bare W(110) surface, band of the Ru-C stretch of C bonded to O, Ru and two W (mixed with the symmetric W-C stretch of C bonded to O, Ru and two W; the higher in wavenumber of 2 such; one mode per cell) at the reacting site after the step Ru(dmbd)(CO)3 → Ru(dmbd)(CO)2* + CO* (dmbd = 2,3-dimethylbutadiene), cell area 1.1 nm² by r²SCAN+rVV10 (remark: such values missed their lab check in r2SCAN+rVV10; the product may have lower forms) => harmonic wavenumber 560 cm-1
cyclo[CH(CH2CH3)CH2CH2CH2CH2]* → cyclo[C(CH2CH3)CH2CH2CH2CH2]* + H* on Al/Ru-terminated RuAl(110) by harmonic transition-state theory on RPBE//rev-vdW-DF2 (remark: the reactant is unbound in this method, so this means little) => log10 of the forward rate constant in s⁻¹ (200 °C) 0.7, log10 of the forward rate constant in s⁻¹ (300 °C) 2.8, log10 of the forward rate constant in s⁻¹ (400 °C) 4.3
hydrogen interstitial (H_i) in amorphous SnO2, averaged across sites by HSE06 (remark: a learned potential made the glass; not checked against measurements; only 6 of 18 sites gave a value; in r2SCAN it would probably ionise first at some sites) => lowest single-hop barrier (charge -1, H moves among the metals) 0.80 eV
Co(CO)3(NO)* dissociation to Co(CO)2(NO)* and CO* on the Si-terminated CoSi2(111) surface at a precoverage of 5.4 I nm⁻², surface cell area 1.12 nm² by r²SCAN+rVV10//rev-vdW-DF2 (remark: the same calculation in rev-vdW-DF2 missed its lab check on clean surfaces' barriers; DFT didn't follow the whole path) => activation barrier from the adsorbed reactant 0.65 eV, energy of the transition state relative to the gas-phase reactant 0.22 eV
antimony adatom on platinum (111), unreacted with the surface by RPBE (remark: the same calculation in r2SCAN+rVV10 missed its lab check) => binding energy against the free atom (positive if bound) 4.19 eV
V_O defect in the vicinity of the interface between Al2O3 and the As-terminated (001) surface of In0.5Ga0.5As, located 5.2 Å into the amorphous Al2O3 film from interface 1, the upper As-terminated (001) In0.5Ga0.5As surface by TASK (remark: one site in one model; one charge is only metastable; a lower structure may be missing; the same calculation in HSE06 missed its lab check) => transition level above valence band of In0.5Ga0.5As (+2/+1) 0.93 eV
monoclinic Ga2O3, S–vacancy complex (S_O–V_Ga), CN(Ga site) = 4 O at 1.84 Å on average, CN(O site) = 3 Ga at 1.87 Å on average, total moment 1 μ_B in the 0 charge state and 0 μ_B in the -1 charge state by r²SCAN (remark: the same atoms are lower as another defect; the host also self-traps holes; such barriers missed their lab check, and real ones can be far lower) => classical capture barrier from the configuration-coordinate curves (hole capture at charge -1) 0.49 eV, Marcus capture barrier (hole capture at charge -1) 0.24 eV
H3PO4-mediated Ga–P bond scission in the GaP model cluster Ga(OH)2(H2O)-PH2 in water, no extra explicit waters, [etchant] = 1 mol/L, route where the incoming group first coordinates the metal by PBE0-D3(BJ)/SMD//B3LYP-D4 (remark: this method missed its lab check; the metal has fewer neighbors than in many solids, so may react far more easily than its film; the metal may hold too few waters; ωB97M-V's barriers on metals are below measured ones) => Gibbs energy barrier at 25 °C (largest rise from the reactants or any minimum reached first) 49.0 kJ/mol, log10 of the Eyring rate per bond in s⁻¹ (25 °C, 1 mol/L of etchant) 4.2
F⁻-induced Si–Si bond scission in the silicon model cluster Si(SiH3)F2–SiH3 in water, plus 2 explicit H2O, etchant conc. 1 M, proceeding associatively by LC-ωPBE-D3(BJ)/SMD//B3LYP-D4 (remark: this method missed its lab check) => Gibbs energy barrier at 25 °C (largest rise from the reactants or any minimum reached first) 77.5 kJ/mol, log10 of the Eyring rate per bond in s⁻¹ (25 °C, 1 mol/L of etchant) -0.8
(101) surface of α-cristobalite SiO2 with 4.9 Q³ silanols/nm², band of the O-H stretch of weakly hydrogen-bonded OH bonded to Si (the lower in wavenumber of 2 such; 4 modes per cell) at the reacting site before the step O-H* + MoOCl4 → O-MoOCl3* + HCl, cell area 1.6 nm² by rev-vdW-DF2 (remark: not checked against measurements) => infrared intensity (per cell, field normal to the surface) 66 km/mol
Mo(110), with half a layer of O in threefold hollows (2×1), In atom (in C2H6In; bonded to 2 C, and to 2 O of the surface) of the adsorbed product of the step InMe3 → InMe2* + Me*, coverage 0.89 per nm² by RPBE ΔSCF on r²SCAN+rVV10 geometries (remark: its lab check passed, but had no case like this; its calibration, in a metal, may not carry over; the product may have lower forms) => core-level In 3d5/2 binding energy (from the Fermi level, calibrated to one measured line) 445.14 eV
Ge(110) with adsorbed H covering the rest of the surface, band of the bend of GeH bonded to three Ge (4 modes per cell) beside the reacting site before the step H2S(g) → SH* + H* (at two bonded surface atoms (bare Ge and bare Ge)), cell area 1.4 nm² by PBEsol => harmonic wavenumber (intensity-weighted mean) 543 cm-1